Ti2O2F3 (space group Cc)
functional: r2SCAN+U
shear modulus: 53.4 GPa
E-modulus: 137 GPa
Poisson coefficient: 0.29
calculated density: 3.81 g cm⁻³
inverse volume compressibility: 104 GPa
universal anisotropy: 1.6

LaAu2Ga2 (space group I4/mmm)
functional: r²SCAN
shear modulus: 31.9 GPa
E-modulus: 86.3 GPa
Poisson coefficient: 0.35
calculated density: 10.7 g cm⁻³
inverse volume compressibility: 97.7 GPa
universal anisotropy: 0.51

Li12Mg3Si4 (space group I-43d)
functional: r²SCAN
shear modulus: 37.4 GPa
E-modulus: 84.9 GPa
Poisson coefficient: 0.13
calculated density: 1.47 g cm⁻³
inverse volume compressibility: 38.7 GPa
universal anisotropy: 0.13

TiNi4Au (space group F-43m)
functional: r²SCAN
shear modulus: 97.7 GPa
E-modulus: 254 GPa
Poisson coefficient: 0.30
calculated density: 10.8 g cm⁻³
inverse volume compressibility: 210 GPa
universal anisotropy: 0.06

Sr4Zn3Si5 (space group P-6m2)
functional: r²SCAN
shear modulus: 38.3 GPa
E-modulus: 93.1 GPa
Poisson coefficient: 0.21
calculated density: 4.02 g cm⁻³
inverse volume compressibility: 53.6 GPa
universal anisotropy: 0.05

MnP2 (space group Pnnm)
functional: r²SCAN
shear modulus: 112 GPa
E-modulus: 254 GPa
Poisson coefficient: 0.13
calculated density: 4.77 g cm⁻³
inverse volume compressibility: 104 GPa
universal anisotropy: 1.4

Sc4Se5S (space group C2/m)
functional: r²SCAN
shear modulus: 31.8 GPa
E-modulus: 79.2 GPa
Poisson coefficient: 0.24
calculated density: 4.23 g cm⁻³
inverse volume compressibility: 50.1 GPa
universal anisotropy: 0.40

Ba2Sr3In6 (space group P-6m2)
functional: r²SCAN
shear modulus: 15.3 GPa
E-modulus: 39.2 GPa
Poisson coefficient: 0.28
calculated density: 5.34 g cm⁻³
inverse volume compressibility: 30.3 GPa
universal anisotropy: 0.22

CdInSbTe (space group R3m)
functional: r2SCAN+rVV10
shear modulus: 18.0 GPa
E-modulus: 47.5 GPa
Poisson coefficient: 0.32
calculated density: 5.70 g cm⁻³
inverse volume compressibility: 44.0 GPa
universal anisotropy: 0.78

Ta2Al (space group I41/amd)
functional: r²SCAN
shear modulus: 63.4 GPa
E-modulus: 170 GPa
Poisson coefficient: 0.34
calculated density: 12.6 g cm⁻³
inverse volume compressibility: 180 GPa
universal anisotropy: 7.7
experiment: Ta2Al (P42/mnm): density 12.774 g/cm³ (X-ray)

Ag5Au (space group P-62m)
functional: r²SCAN
shear modulus: 29.7 GPa
E-modulus: 81.9 GPa
Poisson coefficient: 0.38
calculated density: 11.7 g cm⁻³
inverse volume compressibility: 110 GPa
universal anisotropy: 0.31

CaCo3Si7 (space group R-3c)
functional: r²SCAN
shear modulus: 101 GPa
E-modulus: 248 GPa
Poisson coefficient: 0.23
calculated density: 4.73 g cm⁻³
inverse volume compressibility: 153 GPa
universal anisotropy: 0.18

NpSe2Br2 (space group C2/m)
functional: r2SCAN+rVV10
shear modulus: 9.5 GPa
E-modulus: 24.1 GPa
Poisson coefficient: 0.27
calculated density: 6.00 g cm⁻³
inverse volume compressibility: 16.1 GPa
universal anisotropy: 1.2

hcp Pb (space group P63/mmc)
functional: r²SCAN
shear modulus: 10.4 GPa
E-modulus: 29.0 GPa
Poisson coefficient: 0.39
calculated density: 11.1 g cm⁻³
inverse volume compressibility: 44.3 GPa
universal anisotropy: 0.50
experiment: bulk modulus 46.63 GPa (hcp, high-pressure phase, extrapolated to zero pressure, diamond anvil XRD); Pb (Fm-3m): shear modulus 5.5 GPa (typical value), Young's modulus 16 GPa; Pb (cubic close-packed, Fm-3m): density 11.3 g/cm³; Pb (fcc, Fm-3m): Poisson's ratio 0.44 (298 K)

NbCl5 (space group P21/c)
functional: r2SCAN+rVV10
shear modulus: 7.6 GPa
E-modulus: 19.0 GPa
Poisson coefficient: 0.24
calculated density: 2.86 g cm⁻³
inverse volume compressibility: 12.3 GPa
universal anisotropy: 0.85
experiment: NbCl5 (C2/m): density 2.75 g/cm³ (298 K)

Bi3ScO6 (space group P21/c)
functional: r²SCAN
shear modulus: 55.2 GPa
E-modulus: 145 GPa
Poisson coefficient: 0.31
calculated density: 8.71 g cm⁻³
inverse volume compressibility: 127 GPa
universal anisotropy: 0.20